Crystal, Space group, System, Method, Remark, γ_surf [J/m²]
VFeP, Pnma, (112) facet, r²SCAN, -, 2.08
Ni₄AlSi₃, R3, "(112̄3) facet, non-spin-polarized", r²SCAN, -, 1.25
orthorhombic CrB, -, (010) facet, r²SCAN, -, 2.91
Ba2MgTeS2, Pnma, (112) surface, r²SCAN, -, 0.52
BaMgO₂, P3₁21, (112̄1) facet, r²SCAN, -, 1.09
palmierite-type Sr₃V₂O₈, -, (112̄3) facet, r²SCAN, -, 0.77
ScCuGe, F4̄3m, (311) facet, r²SCAN, -, 1.77
Cs3Ba2SrBi3, Amm2, (100) surface, r²SCAN+rVV10, -, 0.39
CaBe₄SiP₂, R3̄m, (101̄7) facet, r²SCAN, -, 0.77
FePd₆Au, C2/m, (100) facet, r²SCAN, -, 1.66
AgCrS₂, P6₃mc, (101̄1) facet, r²SCAN, may be polar, 0.64
Sr₇Sn(BO₃)₆, R3̄, (101̄1) facet, r²SCAN, -, 1.00